DFT results

Ti6Bi2N [P-3m1], O_i⁰ defect, 27-atom cell / r2SCAN meta-GGA / DOS within ~0.4 eV of E_F 0.953 states/eV per atom
AgAlSeSO8 [Cm] / HSE06 hybrid DFT / atomic volume 13.4 A^3/atom
Ga2SeS, As_S defect in a sheet, 1 in 8 / PBEsol+D3 / M_tot per cell 1 μB / maximum local spin moment 0.174 μB
InAlN2 [Cm], neutral In vacancy (site 3 of 3), 32-atom cell / GW (G0W0 from r2SCAN) / calculated largest energy gap near the Fermi level 1.159 eV / calculated energy separation between the highest filled and lowest empty states 1.159 eV; vs experimental value: Al0.5In0.5N (alloy, wurtzite, P63mc): optical gap 2.56 eV (film, sputtered on sapphire, degenerate n-type 10^20-10^21 cm-3, Burstein-Moss shifted)
Ba4CaF10 [I4/m], (101) slab, 10.2 Å film / r2SCAN meta-GGA / valence band maximum below the vacuum level 7.30 eV
MoPt2Si2Ge [Pmc2_1], (010) slab, 9.3 Å film / r2SCAN+D3(BJ)-ATM+SOC (remark: doubtful: it includes the strain energy of another functional's geometry) / surface energy σ 2.80 J m-2
Hf4TiN5 [I4/m], (001) slab, 6.7 Å film / r2SCAN meta-GGA / mean nearest-neighbour distance 2.162 Å / z_max − z_min of the slab's atomic positions 4.668 Å / shortest nearest-neighbor distance 2.011 Å
Mg6YAg4 [P-6m2] / HSEsol / DOS within ~0.4 eV of E_F 0.364 states/eV per atom
NiCuAl3 [P3m1], Cu_Ni⁰ defect, 30-atom cell, from the pure elements / TPSS (remark: doubtful: it includes the strain energy of another functional's geometry) / formation energy 1.22 eV
Ti8GaC4 [I4/m], Zr_Ti defect (site 2 of 2), 12.5% Zr / PBEsol+SOC / DOS within ~0.4 eV of E_F 0.613 states/eV per atom
Au3Ag3Ga [P63/m] / HSE06 hybrid DFT (remark: doubtful: it includes the strain energy of another functional's geometry) / formation energy -0.05 eV per atom
SiBiTe3 [P-31m] / vdW-DF-C09 / CBM effective mass 0.18 mₑ
In5GaSe3S3 [P3m1], Pb_Ga defect, 1 in 4 / SOGGA (remark: doubtful: it includes the strain energy of another functional's geometry) / substitution energy E_sub 1.41 eV
CoNiSi [Pnma], (110) slab, 8.8 Å film / HSE03 / magnetic moment 0.54 Bohr magnetons per atom
Ca2AsH [P4/nmm], (001) slab, 8.1 Å film / r2SCAN meta-GGA / valence band maximum below the vacuum level 3.14 eV
ZnInGaSnN4 [Pm] / HSE06 hybrid DFT (remark: doubtful: it includes the strain energy of another functional's geometry) / mixing enthalpy with respect to Pmm2 ZnGa2SnN4 and Pmm2 ZnIn2SnN4 6.635 meV per atom